V_O+2H complex in a-InGaZnO (In:Ga:Zn = 4:1:1); DD-PBE0 (remark: a learned potential made the glass; not checked against measurements); site-to-site variation (standard deviation) of the reaction energy per H, vacancy (q = +2) filled from H2 gas to give the filled vacancy (q = 0), Fermi level at CBM 0.33 eV
isolated Ir atom on defective free-standing ML 1T-TiS2 (one V_S, upper S sublayer), adsorption from the upper side, relaxed; r2SCAN+rVV10; q_Bader(Ir) -0.25 e; local magnetic moment on the Ir atom from Hirshfeld partitioning 0.03 μ_B; M_tot 0.96 μ_B; r_min(Ir–Ti) 2.28 Å; r_min(Ir–S) 2.33 Å
SnO2 (P42/mnm) with Ti on 2.08% of the Sn sites (5.7×10²⁰ cm⁻³), periodic array of neutral dopants, at the undoped r2SCAN lattice, no spin-orbit coupling; TASK on r2SCAN geometries (remark: not checked against measurements); energy shift of the top of the valence band on doping, with the cores of the host atoms lined up 0.018 eV; band-unfolding weight of the VBM state 99 %; titanium character of the valence band edge 0.0 %; conduction-band shift ΔE_c relative to the undoped crystal, aligned at the host cores 0.070 eV; unfolded spectral weight of the conduction band minimum 98 %; Ti character of the CBM 0.3 %
thermal ALD of Ru on Ru(10-15) from Ru(CH2CHCHCH2)(PhEt), then O2, then H2, doses: 10 Pa for 2 s then 100 Pa for 10 s then 100 Pa for 10 s, with 5 s purges, PhEt: ethylbenzene; a mean-field microkinetic model on RPBE//rev-vdW-DF2 (worse than guessing on published processes) (remark: this model missed its lab check; every site acts as a step edge in the model; the precursor already loosens a ligand as it lands; the model has no sink for the precursor's carbon, so any that stays limits growth; etching; that may be false, as this functional puts deposition too far uphill; etching may be this functional's error); net Ru gain per ALD cycle at a substrate temperature of 300 °C -140 atoms/nm²
tBuNH2 adsorbed on bare NiSi(010), in the setting Pnma, whose b is the shortest axis, not dissociated, surface concentration 0.89E14 cm-2; r2SCAN+rVV10 (remark: the thin slab distorts; the surface is metastable, as it has a lower form); deformation energy of the surface 0.05 eV; ΔE_def of the adsorbate 0.09 eV; interaction energy between the deformed adsorbate and the deformed surface -1.97 eV; nonlocal dispersion contribution to the adsorption energy -0.43 eV
substitutional Al at the Zr site 1.1 Å below the Si-terminated ZrSi2(021) surface, axes c < a < b; r2SCAN+rVV10 on rescaled rev-vdW-DF2 geometries (remark: the same calculation in rev-vdW-DF2 missed its lab check on pure metals); substitutional energy of Al at the Zr site (μ_Al and μ_Zr from the pure solids) 2.96 eV
monoclinic InAl7N8 in Cm, antimony-for-aluminum substitution (Sb_{Al}), alloy with ordered site occupancy, 2a crystallographic site with 4 adjacent nitrogen atoms, 1.91 Å away on average, μ_i set to the energy per atom of each pure element; HSE (remark: not checked against measurements); formation energy for E_F in the middle of the band gap 5.56 eV; favoured charge state with the Fermi energy at the middle of the band gap 2 e; formation energy in the +2 charge state with the Fermi level at the valence band maximum 1.01 eV; formation energy in the +1 charge state with the Fermi level at the valence band maximum 3.77 eV; formation energy in the 0 charge state with the Fermi level at the valence band maximum 6.60 eV; formation energy in the -1 charge state with the Fermi level at the valence band maximum 11.03 eV
reaction 2 MoOCl4(g) + 7/4 Si2H6(g) → MoSi2(s) + MoO2Cl2(g) + 3/2 SiCl4(g) + 21/4 H2(g); optB88-vdW//rev-vdW-DF2 (remark: this method missed its lab check, putting depositions too far uphill); electronic reaction energy ΔE_r -5.02 eV; Gibbs free energy change at 200 °C for gaseous reactants and products each at 1 bar -7.04 eV; Gibbs free energy change at 300 °C for gaseous reactants and products each at 1 bar -7.41 eV; Gibbs free energy change at 400 °C for gaseous reactants and products each at 1 bar -7.79 eV
TaCl5(ads) on dehydrated amorphous SiO2, 1.4 free OH per 100 Å², strained Si exposed, not dissociated, surface concentration 0.69E14 cm-2; ωB97M-V//r2SCAN+rVV10 (remark: the same calculation in r2SCAN+rVV10 missed its lab check; one small patch, and a learned potential made the glass; the surface is metastable, as it has a lower form; at best metastable, as a reacted form is lower in r2SCAN+rVV10; a bond of the surface opens); adsorption energy (negative if bound) -1.41 eV
low-density a-InGaZnO4 (ρ = 5.24 g/cm³), O atom (of a hydroxyl; neighbours Zn at 1.95 Å (which has 4 O), Zn at 2.07 Å (4 O), In at 2.35 Å (6 O); H at 0.969 Å; 0.97 Å from the defect) at interstitial H (charge +1; as a hydroxyl; nearest metals Zn at 2.4 Å, Zn at 2.5 Å, In at 2.7 Å, Ga at 3.5 Å and In at 3.6 Å); r2SCAN ΔSCF (remark: a learned potential made the glass; without the cell's charged background, about 0.2 eV higher per unit of positive charge); XPS chemical shift ΔE_b of the O 1s level relative to its mean in the defect-free film 2.05 eV
gas-phase dissociation SnCl4(NMe3) → SnCl3(NMe3) + Cl; PBE0-D3(BJ)//ωB97X-D3(BJ) (remark: not checked against measurements); 0 K bond dissociation energy 3.25 eV
Si22C22O33H66 supercell representing low-k OSG (SiCOH) with one terminal methyl per Si, reaction Si-O + H2 → Si-H + H-O of one molecule with one Si-O bond, at one 1.63 Å bond picked for a low product, with the attacked Si bonded to 3 O and 1 C, and the leaving O to 2 Si at an angle of 135° to the bond, with the molecule beside it, before it reacts; r2SCAN+rVV10 (remark: the glass is a bond-switching model); Bader atomic charge Q of the attacked silicon centre 3.15 e; atoms-in-molecules (AIM) net charge of the leaving oxygen -1.64 e; atoms-in-molecules (AIM) net charge of the molecule's attacking hydrogen -0.01 e; Bader charge of the transferred hydrogen 0.01 e